Calculated properties

Crystal	Case	Method	Remark	Result
clean (0001) surface of ruthenium	Cl atom (in Cl2Si; bonded to Si) of reacted Si2Cl6 (split into ClSi (on Ru), 3 × Cl (on Ru) and Cl2Si (on Ru)), adsorbate coverage of 0.99 per nm²	PBEsol ΔSCF on r2SCAN+rVV10 geometries	its lab check passed, but had no case like this; other products may be lower	core-level Cl 2p3/2 binding energy (from the Fermi level, calibrated to one measured line) 199.07 eV
gas-phase reaction BiH2(NMe2) → BiH + HNMe2	-	CCSD(T)//PBE0-D3(BJ)	not checked against measurements; spin-orbit coupling is treated only roughly	reaction enthalpy at 298 K -18.1 kJ/mol
one S atom filling a monovacancy 2.1 Å beneath the Cu(111) surface	-	RPBE on rescaled rev-vdW-DF2 geometries	the same calculation in rev-vdW-DF2 missed its lab check on pure metals	substitution energy (S taken from gaseous H2S minus H2, Cu returned to solid Cu) 1.03 eV; segregation energy (from the like site 4.1 Å deep, negative if this site is favored) -0.07 eV
gas-phase reaction [InH2I]2 → 2 InH2I	-	a collision-limit estimate on PBE0-D3(BJ)	not checked against measurements	log10 of an upper bound on the high-pressure rate constant in s⁻¹ (200 °C) 5.6; log10 of an upper bound on the high-pressure rate constant in s⁻¹ (300 °C) 7.8; log10 of an upper bound on the high-pressure rate constant in s⁻¹ (400 °C) 9.3